First-principles data

Q: What does transition-state theory on r2SCAN+rVV10 give for the reaction C7H5O* + H2O → benzaldehyde + OH* at a full inhibitor layer of benzaldehyde (bound by benzaldehyde → C7H5O* + ½ H2; 2.0 per nm²) on clean W(110) (A = 1.48 nm², P = 10 Pa) (remark: this method missed its lab check on layers' densities and losses; includes a rearrangement of the surface)?
A: The Arrhenius activation energy of the reaction from the adsorbed state at 250 °C is 0.38 eV, the log10 of the first-order pre-exponential factor for reaction of the adsorbed species in s⁻¹ at 250 °C is 12.8 and the log10 of the forward rate constant from the adsorbed state (s⁻¹) at 250 °C is 9.2.

Task: estimate the transition-state theory on optB88-vdW//r2SCAN+rVV10 result for the reaction N-H* + MoO2Cl2 → N-MoO2Cl* + HCl at a full inhibitor layer of butanoic acid (bound by nPrCOOH + NH2* → C4H7O2* + NH3; 4.3 per nm²) on amorphous Si3N4 with 4.3 NH2 and 4.3 NH per nm² (1.16 nm² cell, gas at 10 Pa) (remark: not checked against measurements; its edge-sharing tetrahedra may be unusually reactive; one patch of a glass that a learned potential made; the slab has a lower form; with estimated vibrations).
Answer: Arrhenius activation energy of the reaction from the adsorbed state at 400 °C 1.51 eV, log10 of the forward rate constant from the adsorbed state (s⁻¹) at 400 °C 1.9, common logarithm of the rate coefficient for the reverse process (per second) at 400 °C 7.4, EA (Arrhenius) for volatile product desorption at 400 °C 0.50 eV, log10 of the desorption rate constant of the gaseous product in s⁻¹ at 400 °C 11.6 and base-10 logarithm of the reactive sticking coefficient, 400 °C -8.3

Q: What does transition-state theory on r2SCAN+rVV10 give for the reaction O-H* + HfCp2Me2 → O-Hf(C5H5)2Me* + CH4 (HfCp2Me2 = bis(cyclopentadienyl)dimethylhafnium) at a full inhibitor layer of butanethiol (bound by BuSH + OH* → C4H9S* + H2O; 3.3 per nm²), less one molecule per cell, on non-crystalline HfO₂ with 6.7 surface OH groups per square nanometer (A = 1.19 nm², P = 10 Pa) (remark: not checked against measurements; from a constrained structure, not a true saddle; one patch of a glass that a learned potential made; the top may be a constrained point on the way into the layer; with estimated vibrations)?
A: The Arrhenius activation energy of the reaction from the adsorbed state at 250 °C is 0.41 eV, the log10 of the first-order pre-exponential factor for reaction of the adsorbed species in s⁻¹ at 250 °C is 11.3, the log10 of the forward rate constant from the adsorbed state (s⁻¹) at 250 °C is 7.4, the common logarithm of the rate coefficient for the reverse process (per second) at 250 °C is -11.0 and the base-10 logarithm of the reactive sticking coefficient, 250 °C is -3.7.

Task: estimate the transition-state theory on ωB97M-V//r2SCAN+rVV10 result for the reaction O-H* + GaMe3 → O-GaMe2* + CH4 (GaMe3 = trimethylgallium) on non-crystalline SiO₂ with 4.1 surface OH groups per square nanometer (A = 1.45 nm², P = 10 Pa) (remark: r2SCAN+rVV10 missed its lab check on sticking probabilities; one patch of a glass that a learned potential made; the slab has a lower form).
Answer: Arrhenius activation energy of the reaction from the adsorbed state at 250 °C 0.46 eV, log10 of the forward rate constant from the adsorbed state (s⁻¹) at 250 °C 8.2, common logarithm of the rate coefficient for the reverse process (per second) at 250 °C -3.0 and base-10 logarithm of the reactive sticking coefficient, 250 °C -3.1

Q: What does transition-state theory on r2SCAN+rVV10 give for the reaction RuCp2 → C10H9Ru* + H* (by C-H scission; RuCp2 = bis(cyclopentadienyl)ruthenium) at a full inhibitor layer of trimethoxy(propyl)silane (bound by Si(nPr)(OMe)3 → SiC6H15O3* + ½ H2; 1.9 per nm²), less one molecule per cell, on clean Ru(0001) (A = 1.57 nm², P = 10 Pa) (remark: not checked against measurements; from a constrained structure, not a true saddle; the top may be a constrained point on the way into the layer; with estimated vibrations)?
A: The Arrhenius activation energy of the reaction from the adsorbed state at 250 °C is 0.54 eV, the log10 of the first-order pre-exponential factor for reaction of the adsorbed species in s⁻¹ at 250 °C is 12.1, the log10 of the forward rate constant from the adsorbed state (s⁻¹) at 250 °C is 6.9, the common logarithm of the rate coefficient for the reverse process (per second) at 250 °C is -4.2 and the base-10 logarithm of the reactive sticking coefficient, 250 °C is -0.6.

Task: estimate the transition-state theory on r2SCAN+rVV10 result for the reaction O-H* + Mo(NMe2)4 → O-Mo(NMe2)3* + HNMe2 (Mo(NMe2)4 = tetrakis(dimethylamido)molybdenum) at a full inhibitor layer of acetylacetone (enol) (bound by Hacac + OH* → C5H7O2* + H2O; 3.6 per nm²), less one molecule per cell, on non-crystalline Al₂O₃ with 7.2 surface OH groups per square nanometer (A = 1.11 nm², P = 10 Pa) (remark: not checked against measurements; one patch of a glass that a learned potential made; the slab has a lower form; with estimated vibrations).
Answer: Arrhenius activation energy of the reaction from the adsorbed state at 250 °C 1.77 eV, log10 of the first-order pre-exponential factor for reaction of the adsorbed species in s⁻¹ at 250 °C 9.4, log10 of the forward rate constant from the adsorbed state (s⁻¹) at 250 °C -7.6, common logarithm of the rate coefficient for the reverse process (per second) at 250 °C 9.9 and base-10 logarithm of the reactive sticking coefficient, 250 °C -20.0

Q: What does transition-state theory on r2SCAN+rVV10 give for the reaction Ru(tmm)(CO)3 → Ru(tmm)(CO)2* + CO* (Ru(tmm)(CO)3 = tricarbonyl(trimethylenemethane)ruthenium) at a full inhibitor layer of N,N-dimethylaniline (bound by PhNMe2 → C8H10N* + ½ H2; 2.2 per nm²) on bare (100) face of TiN (A = 1.78 nm², P = 10 Pa) (remark: not checked against measurements; its electronic state is in doubt; with estimated vibrations)?
A: The Arrhenius activation energy of the reaction from the adsorbed state at 250 °C is 1.90 eV, the log10 of the first-order pre-exponential factor for reaction of the adsorbed species in s⁻¹ at 250 °C is 11.3, the log10 of the forward rate constant from the adsorbed state (s⁻¹) at 250 °C is -7.0 and the log10 of the site-normalized forward reaction rate in s⁻¹ at 250 °C, treating the reaction as irreversible is -15.7.

Task: estimate the transition-state theory on optB88-vdW//r2SCAN+rVV10 result for the reaction CH3O3S* + H2O → MeSO3H + OH* at a full inhibitor layer of methanesulfonic acid (bound by MeSO3H → CH3SO3* + ½ H2; 5.4 per nm²) on clean Cu(111) (A = 1.48 nm², P = 10 Pa) (remark: r2SCAN+rVV10 missed its lab check on layers' densities and losses; includes a rearrangement of the surface; other bonds change too).
Answer: Arrhenius activation energy of the reaction from the adsorbed state at 250 °C 0.50 eV and log10 of the forward rate constant from the adsorbed state (s⁻¹) at 250 °C 8.3

Task: estimate the transition-state theory on optB88-vdW//r2SCAN+rVV10 result for the reaction O-[C4H12NSi]* + Ru(EtCp)2 → O-Ru(EtCp)* + [C4H12NSi]EtCp (Ru(EtCp)2 = bis(ethylcyclopentadienyl)ruthenium) at a full inhibitor layer of bis(dimethylamino)dimethylsilane (bound by SiMe2(NMe2)2 + H* → SiC4H12N* + C2H7N; 3.1 per nm²) on non-crystalline Ta₂O₅ with 4.7 surface OH groups per square nanometer (A = 1.27 nm², P = 10 Pa) (remark: not checked against measurements; from a constrained structure, not a true saddle; one patch of a glass that a learned potential made; the slab has a lower form; with estimated vibrations).
Answer: Arrhenius activation energy of the reaction from the adsorbed state at 250 °C 5.77 eV, log10 of the forward rate constant from the adsorbed state (s⁻¹) at 250 °C -43.5 and base-10 logarithm of the reactive sticking coefficient, 250 °C -55.0